Calculated properties

Within r²SCAN+rVV10, a ferroelectric Pca2_1 Hf₀.₅Zr₀.₅O₂(001) film sandwiched between Ti-terminated TiN(111) electrodes under short-circuit conditions (8 cation planes thick, ordered alloy, rock-salt TiN strained to fit the film, abrupt single-domain model, polarization counted from cubic fluorite, polarized from bottom to top, with one O vacancy between cation planes 2 and 3 from the bottom, on a site that is threefold in the bulk, one per 79 Å², neutral cell, planes counted from the interface that the polarization points away from) (remark: not checked against measurements; the film became distorted at an interface) is found to have a defect-induced band shift relative to the Fermi level in cation plane 7 of 0.00 eV and a defect-induced band shift relative to the Fermi level in cation plane 8 of 0.00 eV.
a shorted capacitor of polar (Pca21) Hf0.5Zr0.5O2 (001) between Zr(0001) electrodes (8 cation planes thick, ordered alloy, hcp Zr strained to fit the film, abrupt single-domain model, polarization counted from cubic fluorite, polarized from bottom to top, with one O moved from the film's outermost layer into the electrode at the top interface, one per 79 Å², neutral cell, planes counted from the interface that the polarization points away from) was studied in r²SCAN+rVV10 (remark: not checked against measurements; the electrode is strained by up to 6.6%; an electrode reconstructed), where its defect-induced band shift relative to the Fermi level in cation plane 7 equals -0.19 eV and its defect-induced band shift relative to the Fermi level in cation plane 8 equals -0.08 eV.